When MgCd3S3Se in Pmmm (+1.5% biaxial strain parallel to (100)) is calculated with PET-MAD-S 1.6 (machine-learned potential), the volume is 20.7 A^3/atom.